DFT results

compound; method; shortest distance to an Os atom at the most stable adsorption site [Å]; had at the global-minimum site (zero at the clean surface's outermost atom) [Å]; net atomic charge from Bader analysis at the most stable site [e]; magnitude of the Hirshfeld atomic spin population N↑ − N↓ of the adatom at the minimum-energy site [Bohr magnetons]; hcp−fcc hollow-site energy difference [eV]
single B atom adsorbed on Os(0001); r2SCAN+rVV10; 2.04; 1.23; 0.05; 0.00; -0.524